First-principles data

* ordered W0.5Mo0.5Pd2 (space group P4/mmm): SOGGA formation enthalpy -0.11 eV atom⁻¹
* ZrNbTi2N4 (space group Pmm2): PET-OMat-S (machine-learned potential) formation enthalpy -1.52 eV atom⁻¹
* carborundum (space group Pnnm): DFT-LDA formation enthalpy 0.10 eV atom⁻¹ [observed: SiC (phase not stated): formation enthalpy = -65.3 kJ/mol (298 K, marked uncertain)]
* LiZn2GaMg (space group I-4m2): DFT (PBEsol) formation enthalpy 0.00 eV atom⁻¹
* RuCo8 (space group I4/mmm): r2SCAN meta-GGA formation enthalpy 0.03 eV atom⁻¹
* Sr2ScAgF8 (space group I4/mmm): HSE06 hybrid DFT formation enthalpy -3.58 eV atom⁻¹
* HfPtCu2 (space group P4/mmm): OFR2 formation enthalpy -0.34 eV atom⁻¹
* TiRe3S6Te2 (space group P3m1): BEEF-vdW formation enthalpy -0.38 eV atom⁻¹
* MgScGa (space group P6_3/mmc): r2SCAN meta-GGA formation enthalpy -0.49 eV atom⁻¹
* Hf3NbGa2N2 (space group P3m1): BEEF-vdW formation enthalpy -0.97 eV atom⁻¹
* AgCdInS3 (space group Cm): r2SCAN meta-GGA formation enthalpy -0.66 eV atom⁻¹
* In3GaAlSb5 (space group R3m): r2SCAN+D4 (remark: doubtful: it includes the strain energy of another functional's geometry) formation enthalpy -0.20 eV atom⁻¹
* BiGaS3 (space group P2_1/m): r2SCAN meta-GGA formation enthalpy -0.60 eV atom⁻¹
* AgNi5 (space group Pmmm): optB88-vdW (remark: doubtful: it includes the strain energy of another functional's geometry) formation enthalpy 0.13 eV atom⁻¹
* Rb2AuInBr4 (space group P2/m): DFT (PBEsol) formation enthalpy -1.05 eV atom⁻¹
* Sc4YN5 (space group I4/m): r2SCAN+rVV10 (remark: doubtful: it includes the strain energy of another functional's geometry) formation enthalpy -2.21 eV atom⁻¹